* Li₂PdPtH₆ (space group R3̄): DFT-r2SCAN electric field gradient (EFG) Vzz at platinum nuclei 0.10 ×10²¹ V/m², quadrupole asymmetry parameter for platinum 0.00
* LiBa3IrO6 (space group C2/c): DFT-r2SCAN electric field gradient (EFG) Vzz at iridium nuclei 19.7 ×10²¹ V/m², quadrupole asymmetry parameter for iridium 0.19
* BaAg₃Au₂ (space group P6/mmm): DFT-r2SCAN electric field gradient (EFG) Vzz at gold nuclei -23.9 ×10²¹ V/m², quadrupole asymmetry parameter for gold 0.00, Au quadrupolar coupling constant CQ (absolute value) 316 MHz, highest-frequency Au NQR line 158 MHz
* Na₄CuAuP₂ (space group C2/m): DFT-r2SCAN electric field gradient (EFG) Vzz at gold nuclei -55.2 ×10²¹ V/m², quadrupole asymmetry parameter for gold 0.33, Au quadrupolar coupling constant CQ (absolute value) 730 MHz, highest-frequency Au NQR line 372 MHz
* TaNiIrGa (space group I4̄m2): DFT-r2SCAN electric field gradient (EFG) Vzz at tantalum nuclei 1.29 ×10²¹ V/m², Ta quadrupolar coupling constant CQ (absolute value) 99.1 MHz, highest-frequency Ta NQR line 21.2 MHz
* BiIr₂O₆ (space group P3̄1m): DFT-r2SCAN electric field gradient (EFG) Vzz at iridium nuclei 6.69 ×10²¹ V/m², quadrupole asymmetry parameter for iridium 0.00
* HgZn₂In₂I₆ (space group P1̄): r²SCAN+rVV10 electric field gradient (EFG) Vzz at mercury nuclei -11.4 ×10²¹ V/m², quadrupole asymmetry parameter for mercury 0.58, Hg quadrupolar coupling constant CQ (absolute value) 107 MHz, highest-frequency Hg NQR line 56.3 MHz
* Pd₅PtAg₆ (space group Immm): DFT-r2SCAN electric field gradient (EFG) Vzz at platinum nuclei -4.75 ×10²¹ V/m², quadrupole asymmetry parameter for platinum 0.04